Computed values

- β-Si3N4(0001) surface with 6.0 NH2 and 6.0 NH groups per nm², Ru atom (in a molecule with no bond to the surface; bonded to 10 C) of intact adsorbed Ru(EtCp)2, surface coverage 0.67 nm⁻²: PBEsol ΔSCF on r²SCAN+rVV10 geometries (remark: not checked against measurements; less sure for a transition metal in a compound) core-level Ru 3d5/2 binding-energy shift (relative to Ru bonded to 10 C in gaseous Ru(EtCp)2) -0.80 eV